Calculated properties

DFT (PBEsol) run on gamma-Sr2GeSe4, Se-site Bi (BiSe) (3-fold site), 1/16 substitution finished: substitution energy = 2.29 eV
DFT (PBEsol) run on Ti5WMn4 in P4/mmm, neutral antisite Mn on the W sublattice (MnW), 40-site supercell, all Δμ = 0 relative to the elemental phases (remark: doubtful) finished: formation energy = -0.33 eV